Simulation summary

| Formula | System | Method | Remark | Result |
|---|---|---|---|---|
| reaction Ni(CH2CHCH2)2* → Ni(CH2CHCH2)* + CH2CHCH2* on Ni-terminated δ-Ni2Si(100) (axes b < a < c) precovered with 22.9 Ni per nm² | in-plane cell area 1.05 nm² | harmonic transition-state theory on r2SCAN+rVV10//rev-vdW-DF2 | the same calculation in rev-vdW-DF2 missed its lab check on clean surfaces' barriers; may include the slab's own magnetism; close to its periodic image, so may depend on the cell's size; an adsorbed state may be short-lived; no saddle, as the path falls straight to the products; may be too fast, as any rise to the separated fragments isn't counted | log10 of the forward rate coefficient in s⁻¹ at 200 °C 11.5; log10 of the forward rate coefficient in s⁻¹ at 300 °C 11.6; log10 of the forward rate coefficient in s⁻¹ at 400 °C 11.7 |
| formation of a CH3C(CH2)(CH3)N ligand from surface-bound Mo((CH3)3CN)2(N(CH3)2)2 with loss of H*, giving Mo(CH3C(CH2)(CH3)N)((CH3)3CN)(N(CH3)2)2* on Mo(110) with a 14.3 Al/nm² precoverage | in-plane cell area 1.75 nm² | harmonic transition-state theory on rev-vdW-DF2 | this method missed its lab check on clean surfaces' barriers; may be too fast, as any rise to the separated fragments isn't counted | log10 of the forward rate coefficient in s⁻¹ at 200 °C 1.4; log10 of the forward rate coefficient in s⁻¹ at 300 °C 3.3; log10 of the forward rate coefficient in s⁻¹ at 400 °C 4.6; log10 γ at 300 °C, γ = reaction probability per gas-surface collision -3.1 |
| the reaction MoF6* → MoF5* + F* on Si-terminated Mo3Si(110) precovered with 5.9 CH3 per nm² | 1.35 nm² cell | harmonic transition-state theory on r2SCAN+rVV10//rev-vdW-DF2 | the same calculation in rev-vdW-DF2 missed its lab check on clean surfaces' barriers; the layer rearranges into a higher form than its reference, and a lower one may exist; DFT didn't follow the whole path; may be too fast, as any rise to the separated fragments isn't counted | log10 of the forward rate coefficient in s⁻¹ at 200 °C 2.1; log10 of the forward rate coefficient in s⁻¹ at 300 °C 3.8; log10 of the forward rate coefficient in s⁻¹ at 400 °C 4.9 |
| elementary step CH3CH2CH2* + * → CH3CH2CH* + H* on Ir(100) | - | harmonic transition-state theory on RPBE//rev-vdW-DF2 | - | log10 of the forward rate coefficient in s⁻¹ at 200 °C 11.7; log10 of the forward rate coefficient in s⁻¹ at 300 °C 12.0; log10 of the forward rate coefficient in s⁻¹ at 400 °C 12.1; log10 of the reverse rate constant in s⁻¹ at 300 °C, per site at unit coverages 7.9 |
| bond-breaking step Si3H8* → SiH3SiH2* + SiH3* on C54-TiSi2(131) (a < b < c) terminated in Si/Ti | - | harmonic transition-state theory on rev-vdW-DF2 | this method missed its lab check on barriers; it probably has a faster way to split; only an estimate, as no saddle converged | log10 of the forward rate coefficient in s⁻¹ at 200 °C 12.0; log10 of the forward rate coefficient in s⁻¹ at 300 °C 12.1; log10 of the forward rate coefficient in s⁻¹ at 400 °C 12.2; log10 γ at 300 °C, γ = reaction probability per gas-surface collision 0.0 |
| AlH(CH3)I(ads) → Al(CH3)I(ads) + H(ads) on Al/Cu-terminated η2-CuAl(001) in the b < c < a axis setting | - | harmonic transition-state theory on rev-vdW-DF2 | this method missed its lab check on barriers; no saddle was found on the path | log10 of the forward rate coefficient in s⁻¹ at 200 °C 8.1; log10 of the forward rate coefficient in s⁻¹ at 300 °C 9.2; log10 of the forward rate coefficient in s⁻¹ at 400 °C 10.0; log10 of the reverse rate constant in s⁻¹ at 300 °C, per site at unit coverages 11.3; log10 γ at 300 °C, γ = reaction probability per gas-surface collision 0.0 |
| dissociation of adsorbed Hf(NH)F3 into adsorbed HfNF3 and H on the Hf/N-terminated HfN(100) surface | - | harmonic transition-state theory on optB88-vdW//rev-vdW-DF2 | the same calculation in rev-vdW-DF2 missed its lab check on barriers; the barrier may be too low, as DFT didn't follow the whole path | log10 of the forward rate coefficient in s⁻¹ at 200 °C -1.1; log10 of the forward rate coefficient in s⁻¹ at 300 °C 1.5; log10 of the forward rate coefficient in s⁻¹ at 400 °C 3.3; log10 of the reverse rate constant in s⁻¹ at 300 °C, per site at unit coverages 1.5 |
| surface step SiH3N(CH3)2(ads) → N(CH3)2(ads) + SiH3(ads) on Ni/Si-terminated NiSi(111) with a preadsorbed Cp coverage of 1.9 nm⁻² | in-plane cell area 1.54 nm² | harmonic transition-state theory on rev-vdW-DF2 | this method missed its lab check on clean surfaces' barriers; an adsorbed state may be short-lived; a lower path, on which other bonds change too, may exist; may be too fast, as any rise to the separated fragments isn't counted | log10 of the forward rate coefficient in s⁻¹ at 200 °C 8.0; log10 of the forward rate coefficient in s⁻¹ at 300 °C 8.7; log10 of the forward rate coefficient in s⁻¹ at 400 °C 9.2 |